First-principles data

DFT (r2SCAN) run on ordered Rb0.5Na0.5CdP (P4mm, No. 99) (remark: doubtful) finished: directionally averaged hole effective mass (harmonic mean) = 0.551 m₀
r²SCAN+rVV10 run on YMoGa (P4/nmm, No. 129) finished: magnetic moment per atom = 0.22 μ_B/atom
DFT (LDA) run on LiVTe2 (P6_3/mmc, No. 194), under biaxial strain of +1% in the (0001) plane finished: volume = 20.4 A^3/atom
DFT-PBEsol run on Mg4Cu3AgAl4 (P2/m) finished: formation energy from the elements = -0.18 eV atom⁻¹
DFT-PBEsol run on Ta10VMo (I4/mmm, No. 139) finished: K0 = 210 GPa
DFT-PBEsol run on In2B3P4As (R3m, No. 160) finished: formation energy from the elements = -0.07 eV atom⁻¹
PET-MAD-S 1.6 (machine-learned potential) run on BaPbF6 (R-3m, No. 166) finished: formation energy from the elements = -2.98 eV atom⁻¹
DFT-PBEsol run on Cu2MnZrSe4 (Fmm2, No. 42) finished: crystal density = 5.396 g/cm3, average nearest-neighbor distance ⟨dNN⟩ = 2.424 angstrom, lattice parameter along the a axis = 8.019 angstrom, unit-cell parameter b = 8.032 angstrom, unit-cell parameter c = 11.26 angstrom, mean distance d_avg of the 4 nearest atoms from the Se site = 2.452 angstrom
DFT (r2SCAN) run on BaRhSiO6 (P312, No. 149) finished: crystal density = 4.899 g/cm3, average nearest-neighbor distance ⟨dNN⟩ = 1.899 angstrom, lattice parameter along the a axis = 4.958 angstrom, mean distance d_avg of the 6 nearest atoms from the Rh site = 1.927 angstrom
GAM run on MgPbSSe (C2/m, No. 12) finished: volume = 25.1 A^3/atom
DFT (r2SCAN) run on PTaO4 (Amm2, No. 38) finished: formation energy from the elements = -2.38 eV atom⁻¹
DFT (r2SCAN) run on ordered Cd0.2Zn0.8O (R3m, No. 160), under biaxial strain of +3% in the (0001) plane finished: elastic strain energy = 14.12 meV per atom, average in-plane stress (σxx + σyy)/2 (tensile > 0) = 5.852 GPa
GLLB-SC run on ordered Mg0.5Hg0.5S (Pmc2_1, No. 26) finished: directionally averaged hole effective mass (harmonic mean) = 0.675 m₀
DFT (r2SCAN) run on NaBaTa2O6 (P4/mmm) finished: volume = 13.0 A^3/atom
HISS run on Ca2Al3 (Immm, No. 71) finished: mean density of states in a window of roughly ±0.2 eV centred on EF = 0.448 states/eV per atom
hybrid DFT (HSE06) run on CdZn5STe3Se2 (Cm, No. 8) finished: calculated E_gap = 1.67 eV